r2SCAN+rVV10 predicts that Y4CuTeSe2 in No. 10 has a lightness (L*) of 63, a CIELAB red-green coordinate a* of 8, a CIELAB yellow-blue coordinate b* of 11 and a C* of 13. r2SCAN predicts that TiPdSi in P21/m has a lightness (L*) of 79, a CIELAB red-green coordinate a* of 0.00, a CIELAB yellow-blue coordinate b* of 5 and a C* of 5. r2SCAN gives LaScAu2 intermetallic in No. 123 a lightness (L*) of 79, a CIELAB red-green coordinate a* of -6, a CIELAB yellow-blue coordinate b* of 10 and a C* of 12. r2SCAN+rVV10 gives Ti2SeS3 in No. 166 a lightness (L*) of 70, a CIELAB red-green coordinate a* of -1, a CIELAB yellow-blue coordinate b* of 23 and a C* of 23. r2SCAN gives La2Mg3Co2Al in Cm a lightness (L*) of 77, a CIELAB red-green coordinate a* of 0.00, a CIELAB yellow-blue coordinate b* of -1 and a C* of 1. r2SCAN predicts that Sc6Ge2PSe3 in No. 12 has a lightness (L*) of 69, a CIELAB red-green coordinate a* of 3, a CIELAB yellow-blue coordinate b* of 5 and a C* of 6. r2SCAN predicts that Gd7Pd3 intermetallic in No. 186 has a lightness (L*) of 76, a CIELAB red-green coordinate a* of 3, a CIELAB yellow-blue coordinate b* of 4 and a C* of 5. r2SCAN gives SrPd5Sn2 intermetallic in No. 71 a lightness (L*) of 82, a CIELAB red-green coordinate a* of -1, a CIELAB yellow-blue coordinate b* of 5 and a C* of 5.